PbRe$_{2}$O$_{6}$ (#166), O$_{\mathrm{i}}^{×}$ defect, 27-atom cell by PBE -> largest atomic shift in the host crystal 0.596 Å
alpha-cristobalite-like CO$_{2}$, Li$_{\mathrm{i}}^{×}$ defect, 24-atom cell by r²SCAN -> largest atomic shift in the host crystal 0.454 Å
MoSeTe (#164), O$_{\mathrm{i}}^{×}$ defect, 24-atom cell by rev-vdW-DF2 -> largest atomic shift in the host crystal 0.378 Å
NiGaS$_{2}$Br$_{2}$ (#25), S$_{\mathrm{i}}^{×}$ defect, 24-atom cell by rVV10 -> largest atomic shift in the host crystal 1.168 Å
theta-Al2Cu (I4/mcm), neutral N interstitial, 24-atom cell by r²SCAN -> largest atomic shift in the host crystal 0.127 Å
MgCdS$_{2}$ (#122), H$_{\mathrm{i}}^{×}$ defect, 32-atom cell by r²SCAN -> largest atomic shift in the host crystal 0.381 Å
trigonal Te (P3121), neutral O interstitial, 27-atom cell by PBE+D3(BJ) -> largest atomic shift in the host crystal 0.415 Å
ZrS$_{2}$ (#14), Cu$_{\mathrm{i}}^{×}$ defect, 24-atom cell by PBEsol -> largest atomic shift in the host crystal 0.252 Å
HfWN$_{2}$ (#187), N$_{\mathrm{i}}^{×}$ defect, 36-atom cell by PBE -> largest atomic shift in the host crystal 0.154 Å
TiMo$_{7}$N$_{8}$ (#156), H$_{\mathrm{i}}^{×}$ defect, 32-atom cell by r²SCAN -> largest atomic shift in the host crystal 0.112 Å
Y$_{2}$TaNbO$_{8}$ (#3), V$_{\mathrm{O}}^{×}$ defect (site 4 of 4), 24-atom cell by PBE -> largest atomic shift in the host crystal 0.233 Å
TaNbS$_{4}$ (#187), C$_{\mathrm{i}}^{×}$ defect, 24-atom cell by rVV10 -> largest atomic shift in the host crystal 0.311 Å
VOCl (#59), Ar$_{\mathrm{i}}^{×}$ defect, under +1.5% of biaxial strain in the (001) plane, 24-atom cell by rVV10 -> largest atomic shift in the host crystal 0.850 Å
TiGeO$_{4}$ (#113), O$_{\mathrm{i}}^{×}$ defect, 24-atom cell by r²SCAN -> largest atomic shift in the host crystal 0.476 Å
CrSiTe$_{3}$ (#148), Cr$_{\mathrm{i}}^{×}$ defect, 30-atom cell by rVV10 -> largest atomic shift in the host crystal 0.129 Å
SrCaAsI (#25), V$_{\mathrm{Ca}}^{×}$ defect, 32-atom cell by r²SCAN -> largest atomic shift in the host crystal 2.508 Å